DFT results

When rhombohedral Mg$_2$Cd$_3$S$_3$Se$_2$ [R3m] is calculated with PET-MAD-S 1.6+D3(BJ) (machine-learned potential), the average volume per atom is 25.2 Å3/atom.
When a neutral Fe-on-Nb antisite in FeNbF6 [Fm-3m] (32-atom cell, from the pure elements) is calculated with DFT-PBEsol, the formation energy E$_f$ is 2.96 eV.
We ran DFT-PBEsol on Sr4ZnIn3 [P4/mmm] (remark: without LO-TO splitting) and found that its highest Γ-point phonon frequency is 117 cm⁻¹.
When monoclinic Zn$_4$SnPbGe$_2$As$_8$ [C2] is calculated with DFT-HSE06, the calculated band gap is 0.62 eV.
When the neutral B$_{\mathrm{i}}$ defect in rhombohedral Y$_8$Bi$_3$SbTe$_4$ [R-3m] (32-atom simulation cell) is calculated with DFT-r2SCAN, the N(E) within ~0.4 eV of E$_F$ is 0.385 states/eV per atom.
We ran SCAN on tetragonal Ca$_2$Pd$_4$Ga$_3$Si [P-4m2] and found that its N(E) within ~0.4 eV of E$_F$ is 0.436 states/eV per atom.
We ran DFT-PBEsol on the neutral V$_{\mathrm{Te}}$ defect (next to 3 Hf) in a sheet of Hf$_2$PtSe$_4$Te$_2$ (27-atom simulation cell) (remark: doubtful) and found that its CBM depth below vacuum is 4.63 eV.
We ran DFT-PBEsol on the (100) surface of Ba2Pt2In [C2/c] (10.1 Å film) and found that its vacuum work function is 2.45 eV.
We ran DFT-HSE06 on Ru3IrNiAl5 [P4mm] and found that its N(E) within ~0.4 eV of E$_F$ is 0.310 states/eV per atom.
We ran DFT-PBEsol on the Mn$_{\mathrm{Ru}}$ defect (site 3 of 3) in tetragonal Ru$_6$RhAl$_7$ [P4/mmm] (8.33% Mn-doped) and found that its unit cell dimension a is 2.974 angstrom, its unit-cell parameter c is 20.84 angstrom, its mean dopant–neighbour distance over the 8 closest atoms is 2.598 angstrom and its ΔV/V (per-atom volumes) is 0.011 %.
We ran r2SCAN+SOC on the Ti$_{\mathrm{Zr}}$ defect (14-fold site) in tetragonal Zr$_3$Pt$_5$ [P4/mmm] (1-in-12 replacement) and found that its N(E) within ~0.4 eV of E$_F$ is 0.461 states/eV per atom.
We ran HISS on the (010) surface of La2CuSn6 [Amm2] (8.9 Å film) and found that its vacuum work function is 4.09 eV.
When the (0 0 1) surface of monoclinic VMo$_4$ [C2/m] (10.7-Å-thick slab) is calculated with HSE03, the calculated band gap is 0.00 eV.
We ran DFT-r2SCAN on tetragonal Ni$_6$GeTe$_2$ [I4mm] and found that its N(E) within ~0.4 eV of E$_F$ is 0.651 states/eV per atom.
We ran DFT-r2SCAN on monoclinic FeCoPt$_4$Ni$_3$ [Cm] and found that its N(E) within ~0.4 eV of E$_F$ is 0.837 states/eV per atom, its degree of spin polarisation around E$_F$ is -60.54 % and its largest local magnetic moment (spin contribution) is 3.281 Bohr magnetons.
When the (0 0 1) surface of tetragonal NiGe [P4/nmm] (14.4-Å-thick slab) is calculated with DFT-PBEsol, the γ$_{surf}$ is 1.40 J/m².